Calculated properties

According to r2SCAN+D3(BJ), KSnFI$_2$ (space group P2$_1$/m) has a volume of 31.8 Å³ per atom.

According to vdW-DF3-opt1, SrMgZnGa$_2$ (space group I$\bar{4}$m2) (under 2 GPa) has a volume of 20.6 Å³ per atom.

At the r2SCAN+SOC level, Sc3Ag2Zn3 (space group P-62m) shows a volume of 18.9 Å³ per atom.

At the PBEsol level, ordered InSb$_{0.75}$P$_{0.25}$ (space group Cm) shows a volume of 32.1 Å³ per atom.

At the r2SCAN+D4 level, InGaAl4N3P3 (space group Cm) (+3% uniaxial strain along [100]) shows a volume of 15.9 Å³ per atom.

At the r2SCAN+D3(BJ)-ATM level, Li$_3$Sc$_3$Ag$_3$Al$_2$Ga (space group Imm2) shows a volume of 16.5 Å³ per atom.

At the r2SCAN+D3(BJ) level, Sn$_2$ZrSe$_5$Te (space group Cm) shows a volume of 27.4 Å³ per atom.

At the PBEsol level, BaCu$_2$GeSe$_4$ (space group I222) (biaxially strained by +1.5% in the (001) plane) shows a volume of 25.2 Å³ per atom.

At the PET-OMat-S (machine-learned potential) level, Ti4Zr4BiSb3 (space group Amm2) shows a volume of 21.6 Å³ per atom.

At the r2SCAN+SOC level, La$_4$Mg$_3$Ga (space group R$\bar{3}$m) shows a volume of 30.0 Å³ per atom.

According to r2SCAN+D3(BJ), LiBrF$_2$ (space group P6$_3$/mmc) has a volume of 14.9 Å³ per atom.

At the r2SCAN level, magnesium germanium nitride (space group R$\bar{3}$m) (biaxially strained by -1.5% in the (10$\bar{1}$0) plane) shows a volume of 9.2 Å³ per atom.